{"compound": "cubic H₁₆Mg₇Ti", "space_group": "Fm3̄m", "system": "neutral interstitial Ti, 24-atom cell, chemical potentials of the pure elements", "method": "r²SCAN", "formation energy [eV]": 1.37}
{"compound": "In8P6AsSb", "space_group": "Pm", "system": "neutral As interstitial, 32-atom cell, from the pure elements", "method": "r2SCAN+SOC", "remark": "doubtful: it includes the strain energy of another functional's geometry", "formation energy [eV]": 3.10}
{"compound": "monoclinic PtSe₆V₂", "space_group": "C2/m", "system": "neutral missing Se atom (next to 3 V), 27-atom cell, chemical potentials of the pure elements", "method": "r2SCAN+D3(BJ)", "formation energy [eV]": 1.47}
{"compound": "TaP", "space_group": "I41md", "system": "neutral C interstitial, 36-atom cell, Ta-rich", "method": "r2SCAN+D3(BJ)", "remark": "doubtful", "formation energy [eV]": 3.32}
{"compound": "monoclinic Cl₆MgV₂", "space_group": "C2/m", "system": "neutral missing Cl atom (next to 2 Mg and 1 V), 27-atom cell, chemical potentials of the pure elements", "method": "HSE06+D3(BJ)", "remark": "not the ground state; doubtful: it includes the strain energy of another functional's geometry", "formation energy [eV]": 4.76}
{"compound": "Sn4S3Se4Te", "space_group": "Pm", "system": "neutral S-on-Sn antisite (next to 4 S and 2 Se), 24-atom cell, from the pure elements", "method": "DFT-LDA", "remark": "doubtful: it includes the strain energy of another functional's geometry", "formation energy [eV]": 2.56}
{"compound": "tetragonal CaIr₂Si₂Sr", "space_group": "P4mm", "system": "neutral missing Si atom (site 1 of 2), 24-atom cell, chemical potentials of the pure elements", "method": "HSE", "remark": "doubtful: it includes the strain energy of another functional's geometry", "formation energy [eV]": 3.20}
{"compound": "cubic Mo₁₅Nb", "space_group": "Pm3̄m", "system": "neutral missing Mo atom (site 4 of 4), niobium-rich, 32 atoms/cell", "method": "HSE", "remark": "doubtful: it includes the strain energy of another functional's geometry", "formation energy [eV]": 3.73}
{"compound": "tetragonal Al₅LaY₄", "space_group": "P4/mmm", "system": "neutral missing Y atom (site 2 of 2), 40-atom cell, chemical potentials of the pure elements", "method": "HSE", "remark": "doubtful: it includes the strain energy of another functional's geometry", "formation energy [eV]": 2.07}
{"compound": "Ga3AlN2Sb2", "space_group": "P1", "system": "neutral Ga vacancy (site 1 of 6), 32-atom cell, from the pure elements", "method": "PET-OMat-S (machine-learned potential)", "formation energy [eV]": 0.93}
{"compound": "tetragonal Ag₂MoPd₉", "space_group": "P4/mmm", "system": "neutral interstitial O atom, 24-atom cell, chemical potentials of the pure elements", "method": "GGA-PBEsol", "formation energy [eV]": 0.17}
{"compound": "monoclinic MgS₄Se₂Zn₅", "space_group": "Cm", "system": "neutral Se-on-Zn antisite defect (site 5 of 5), 24-atom cell, chemical potentials of the pure elements", "method": "HSE", "remark": "doubtful: it includes the strain energy of another functional's geometry", "formation energy [eV]": 4.32}
{"compound": "Pd6BiO8", "space_group": "Fm-3m", "system": "neutral Bi-on-Pd antisite, 30-atom cell, from the pure elements", "method": "BLYP", "remark": "doubtful: it includes the strain energy of another functional's geometry", "formation energy [eV]": 0.05}
{"compound": "NaBa3SbO6", "space_group": "R-3c", "system": "neutral Na vacancy, 44-atom cell, from the pure elements", "method": "MACE-MPA-0+D3(BJ) (machine-learned potential)", "formation energy [eV]": 2.57}
{"compound": "cubic Hf₃O₈Si", "space_group": "P4̄3m", "system": "neutral missing O atom (3-fold site), 48-atom cell, chemical potentials of the pure elements", "method": "MACE-MPA-0 (machine-learned potential)", "formation energy [eV]": 4.90}
{"compound": "tetragonal AgHfZr₄", "space_group": "P4/mmm", "system": "neutral missing Hf atom, 24-atom cell, chemical potentials of the pure elements", "method": "TM", "remark": "doubtful: it includes the strain energy of another functional's geometry", "formation energy [eV]": 2.64}
{"compound": "Nb3CrAl2C2", "space_group": "P3m1", "system": "neutral Al-on-Nb antisite (site 3 of 3), 32-atom cell, from the pure elements", "method": "GGA-PBEsol", "formation energy [eV]": 1.57}
{"compound": "trigonal As₃Ca₂Pd₆", "space_group": "P31m", "system": "neutral Ca-on-Pd antisite defect (10-fold site), 33-atom cell, chemical potentials of the pure elements", "method": "PET-OMat-S (machine-learned potential)", "formation energy [eV]": -0.36}
{"compound": "monoclinic IrNb₂Si₂", "space_group": "C2/m", "system": "neutral interstitial H atom, 30-atom cell, chemical potentials of the pure elements", "method": "optB88-vdW", "remark": "doubtful: it includes the strain energy of another functional's geometry", "formation energy [eV]": 0.05}
{"compound": "trigonal CoNbP", "space_group": "P31m", "system": "neutral missing P atom (9-fold site), 27-atom cell, chemical potentials of the pure elements", "method": "r²SCAN", "formation energy [eV]": 2.44}
{"compound": "trigonal Ga₂In₂PSb₃", "space_group": "P3m1", "system": "neutral interstitial P, 32-atom cell, chemical potentials of the pure elements", "method": "PET-OMat-S (machine-learned potential)", "formation energy [eV]": 1.84}
{"compound": "RhNi5In3Sn3", "space_group": "Pmm2", "system": "neutral Sn vacancy (next to 3 In, 4 Ni and 2 Rh), 24-atom cell, from the pure elements", "method": "HSE", "remark": "doubtful: it includes the strain energy of another functional's geometry", "formation energy [eV]": 2.18}
{"compound": "V6IrGa", "space_group": "Pm-3", "system": "neutral V-on-Ir antisite, 32-atom cell, from the pure elements", "method": "GGA-PBEsol", "formation energy [eV]": 1.85}
{"compound": "monoclinic Ca₃Ga₉Pt₂", "space_group": "C2/m", "system": "neutral missing Ca atom (12-fold site), 28-atom cell, chemical potentials of the pure elements", "method": "HSE", "remark": "doubtful: it includes the strain energy of another functional's geometry", "formation energy [eV]": 2.10}
{"compound": "tetragonal HfNiPtZn", "space_group": "I4̄m2", "system": "neutral Ni-on-Pt antisite defect, 32-atom cell, chemical potentials of the pure elements", "method": "HSE", "remark": "doubtful: it includes the strain energy of another functional's geometry", "formation energy [eV]": 1.54}
{"compound": "NbWSe3Te", "space_group": "P3m1", "system": "neutral Se vacancy (site 2 of 6), 48-atom cell, from the pure elements", "method": "rev-vdW-DF2", "remark": "doubtful: it includes the strain energy of another functional's geometry", "formation energy [eV]": 3.74}
{"compound": "monoclinic Ac₂CoO₆Sn", "space_group": "C2/m", "system": "neutral missing O atom (5-fold site), 30-atom cell, chemical potentials of the pure elements", "method": "GGA-PBEsol", "remark": "not the ground state", "formation energy [eV]": 4.08}
{"compound": "rhombohedral GeSi₅", "space_group": "R3", "system": "neutral interstitial H atom, silicon-rich, 48 atoms/cell", "method": "GGA-PBEsol", "formation energy [eV]": 1.41}
{"compound": "orthorhombic Mn₂Ni₉Pt", "space_group": "Cmmm", "system": "neutral Pt-on-Ni antisite defect (site 4 of 4), 24-atom cell, chemical potentials of the pure elements", "method": "DFT-LDA", "remark": "doubtful: it includes the strain energy of another functional's geometry", "formation energy [eV]": -0.53}
{"compound": "Ba5Ca", "space_group": "Amm2", "system": "neutral Ca vacancy, 36-atom cell, Ca-rich", "method": "optB88-vdW", "remark": "doubtful: it includes the strain energy of another functional's geometry", "formation energy [eV]": 0.99}
{"compound": "monoclinic BGaP₂", "space_group": "Pm", "system": "neutral interstitial Li atom, 24-atom cell, chemical potentials of the pure elements", "method": "GGA-PBEsol", "formation energy [eV]": 0.72}
{"compound": "V2Pd", "space_group": "Fd-3m", "system": "neutral H interstitial, 24-atom cell, V-rich", "method": "N12", "remark": "doubtful: it includes the strain energy of another functional's geometry", "formation energy [eV]": 0.13}